Calculated properties

orthorhombic LuCu (space group Cmcm, #63)
functional: r2SCAN
net magnetic moment: 0.00 μB per atom

triclinic Sr₈CuSn₇O₂₄ (space group P1̄, #2)
functional: r2SCANh
net magnetic moment: 0.00 μB per atom

hexagonal Al₅C₃N (space group P6₃/mmc, #194)
functional: r2SCAN+rVV10
net magnetic moment: 0.00 μB per atom

rhombohedral MgW₆O₁₂ (space group R3̄, #148)
functional: r2SCAN
net magnetic moment: 0.00 μB per atom

tetragonal Cu₂MoTe₄ (space group I4̄2m, #121)
functional: r2SCANh
net magnetic moment: 0.00 μB per atom

2H delafossite CuCoO₂
functional: r2SCAN+U
net magnetic moment: 0.00 μB per atom

Zr3TaC4 (space group Pm-3m)
functional: r2SCAN
net magnetic moment: 0.00 μB per atom

Fe2VAl (space group F-43m)
functional: r2SCAN
net magnetic moment: 0.80 μB per atom

ZrW2O8 (space group P213)
functional: r2SCAN+rVV10
net magnetic moment: 0.00 μB per atom

triclinic Ba₁₆TiOsW₆O₄₀ (space group P1, #1)
functional: HSE06
net magnetic moment: 0.00 μB per atom

triclinic La₈AuGaAl₆O₂₄ (space group P1̄, #2)
functional: r2SCANh
net magnetic moment: 0.00 μB per atom

monoclinic Be₃(PO₄)₂ (space group C2/c, #15)
functional: HSE06
net magnetic moment: 0.00 μB per atom

orthorhombic Fe₂SiN₃ (space group Cmc2₁, #36)
functional: r2SCAN
net magnetic moment: 0.00 μB per atom

orthorhombic ZrNbSi₃Se (space group Cmcm, #63)
functional: r2SCAN
net magnetic moment: 0.00 μB per atom

tetragonal Zn₂Al (space group I4/mmm, #139)
functional: r2SCAN
net magnetic moment: 0.00 μB per atom

orthorhombic BaCaSn₂ (space group Pmn2₁, #31)
functional: r2SCAN
net magnetic moment: 0.00 μB per atom